DFT results

crystal; symmetry; case; method; remark; result
ordered SnSe1.25S0.75; Cm; -2% biaxial strain parallel to (010); PBEsol; -; "strain energy 5.261 meV per atom; direction-averaged in-plane stress σip (positive for tension) -1.673 GPa"
Hf2N; P42/mnm; +2.25% biaxial strain parallel to (001); PET-MAD-S 1.6 (machine-learned potential); -; "strain energy 18.29 meV per atom; direction-averaged in-plane stress σip (positive for tension) 8.211 GPa"
ordered W0.5Mo0.5SSe; P-6m2; [1-100] axis strained by +1%, remaining dimensions unchanged; r2SCAN+D3(BJ); -; "strain energy 1.193 meV per atom; uniaxial stress σ (positive in tension) 2.132 GPa"
ordered LiTa0.5Nb0.5O3; R3; +3.6% biaxial strain parallel to (0001), zero out-of-plane strain; PET-OMAD-S (machine-learned potential); -; "strain energy 19.29 meV per atom; direction-averaged in-plane stress σip (positive for tension) 7.241 GPa"
CuCo5S8; F-43m; -0.5% biaxial strain parallel to (111); PET-OMat-S (machine-learned potential); -; "strain energy 0.210 meV per atom; direction-averaged in-plane stress σip (positive for tension) -0.778 GPa"
Y2Sc2InN5; I4/mmm; -1.6% biaxial strain in the (001) plane; PET-OMAD-S (machine-learned potential); -; "strain energy 7.553 meV per atom; direction-averaged in-plane stress σip (positive for tension) -6.218 GPa"
GaAlNAs; P3m1; +4.5% uniaxial strain along [1-100], other dimensions held; rev-vdW-DF2; doubtful; strain energy 12.04 meV per atom
Co2PtNiSi4; Pm; +4.5% shear deformation between [100] and [010]; MACE-MPA-0 (machine-learned potential); -; "strain energy 8.653 meV per atom; shear stress 4.816 GPa"
KHgSb; P63/mmc; ε_[1-100] = -1.5%, uniaxial; PBEsol; -; "strain energy 1.269 meV per atom; uniaxial stress σ (positive in tension) -0.687 GPa"
MnFePd3Ni3; P-4m2; -2.4% biaxial strain parallel to (100), zero out-of-plane strain; PET-OMat-S (machine-learned potential); -; "strain energy 16.98 meV per atom; direction-averaged in-plane stress σip (positive for tension) -8.853 GPa"
InGaO3; Cm; [010] axis strained by +2%, remaining dimensions unchanged; SevenNet-0 (machine-learned potential); -; "strain energy 3.393 meV per atom; uniaxial stress σ (positive in tension) 4.199 GPa"
rock-salt TiN; -; +1.5% biaxial strain parallel to (001), zero out-of-plane strain; PET-OMAD-S (machine-learned potential); -; "strain energy 9.015 meV per atom; direction-averaged in-plane stress σip (positive for tension) 9.902 GPa"
ScCu2InO4; P-3m1; ε_[1-100] = -1%, uniaxial; PBE; -; "strain energy 0.706 meV per atom; uniaxial stress σ (positive in tension) -1.464 GPa"
TaNbO5; Pmc21; ε_[010] = -0.75%, uniaxial; PBE; -; "strain energy 0.186 meV per atom; uniaxial stress σ (positive in tension) -0.209 GPa"
ordered YSc1.5AlIn0.5N4; Pmm2; +5.4% shear deformation between [100] and [010]; MACE-MPA-0 (machine-learned potential); -; "strain energy 14.46 meV per atom; shear stress 7.255 GPa"
WMo2Si6; C222; -1.5% biaxial strain parallel to (010); PBEsol; -; "strain energy 10.28 meV per atom; direction-averaged in-plane stress σip (positive for tension) -8.346 GPa"
AgInTe2; R3m; +1.6% biaxial strain parallel to (11-20); PET-MAD-S 1.6 (machine-learned potential); -; "strain energy 2.720 meV per atom; direction-averaged in-plane stress σip (positive for tension) 0.776 GPa"
ordered Zr0.5Ti0.5Cu; P4mm; -0.5% biaxial strain parallel to (001); MACE-MPA-0 (machine-learned potential); -; "strain energy 0.150 meV per atom; direction-averaged in-plane stress σip (positive for tension) -0.296 GPa"
PtNi3Ge4; Pmc21; +1.5% uniaxial strain along [100]; SevenNet-0 (machine-learned potential); -; "strain energy 0.469 meV per atom; uniaxial stress σ (positive in tension) 0.706 GPa"
ordered In0.75Ga0.25N; Pm; +1% biaxial strain parallel to (010); PET-MAD-S 1.6+D3(BJ) (machine-learned potential); -; "strain energy 2.325 meV per atom; direction-averaged in-plane stress σip (positive for tension) 2.635 GPa"
Al3PAs2; I-4m2; ε_[001] = +1.2%, uniaxial; PBE; -; "strain energy 0.766 meV per atom; uniaxial stress σ (positive in tension) 0.938 GPa"
ordered Sn0.5Si0.5O2; Cmmm; -1% biaxial strain parallel to (001); PET-MAD-S 1.6 (machine-learned potential); -; "strain energy 2.828 meV per atom; direction-averaged in-plane stress σip (positive for tension) -4.662 GPa"
ordered W0.5Mo0.5O3; P21/m; ε_[001] = +1.5%, uniaxial; MACE-MPA-0 (machine-learned potential); -; "strain energy 1.386 meV per atom; uniaxial stress σ (positive in tension) 2.076 GPa"
ordered Si0.875Ge0.125; P-43m; +2.4% biaxial strain parallel to (001), zero out-of-plane strain; r2SCAN; -; "strain energy 15.43 meV per atom; direction-averaged in-plane stress σip (positive for tension) 4.840 GPa"
Hf4N3; I4/mmm; -0.5% biaxial strain parallel to (001); SevenNet-l3i5 (machine-learned potential); -; "strain energy 0.871 meV per atom; direction-averaged in-plane stress σip (positive for tension) -2.098 GPa"
Cd2ZnTe3; P3m1; -2.4% biaxial strain parallel to (0001); PBEsol; -; "strain energy 9.539 meV per atom; direction-averaged in-plane stress σip (positive for tension) -1.933 GPa"
hexagonal ZnSe; -; +2% biaxial strain parallel to (0001); PBE; -; "strain energy 6.044 meV per atom; direction-averaged in-plane stress σip (positive for tension) 2.230 GPa"
GaAl2PAs2; P3m1; +0.5% uniaxial strain along [0001]; PBE; -; "strain energy 0.218 meV per atom; uniaxial stress σ (positive in tension) 0.645 GPa"
Pd3Co3Si2Ge; Pm; +6.75% shear strain between [001] and [010]; MACE-MPA-0 (machine-learned potential); -; "strain energy 14.34 meV per atom; shear stress 5.000 GPa"
ordered ZnGa1.5Al0.5O4; R-3m; +1.5% biaxial strain parallel to (0001); PBEsol; -; "strain energy 5.176 meV per atom; direction-averaged in-plane stress σip (positive for tension) 5.601 GPa"
ordered Hf0.5Ti0.5O2; I-4m2; +1.2% biaxial strain parallel to (001); PET-MAD-S 1.6 (machine-learned potential); -; "strain energy 3.171 meV per atom; direction-averaged in-plane stress σip (positive for tension) 3.337 GPa"
InAl5Sb6; P31m; -2.4% biaxial strain parallel to (10-10); MACE-MPA-0+D3(BJ) (machine-learned potential); -; "strain energy 9.837 meV per atom; direction-averaged in-plane stress σip (positive for tension) -2.193 GPa"